SCAN gives an isolated sheet of GeTe (isotropic in-plane strain of +1.5%) an ionization potential of 4.3 eV. LDA gives ordered Si0.5Sn0.5 (space group Pmma, no. 51) a formation energy of 0.3 eV per atom.